Compound	Case	Theory	Remark	Adsorption energy for molecular (undissociated) adsorption, negative if favorable [eV]
methylated amorphous SiO₂ with 2.8 Si-CH₃/nm² and 1.4 OH/nm² (model of SiOCH)	tricarbonyl(cycloheptatriene)molybdenum adsorbed, 1.45 nm² cell	rev-vdW-DF2//r2SCAN+rVV10	not checked against measurements; one patch of a glass that a learned potential made; the slab may have a lower form	-0.72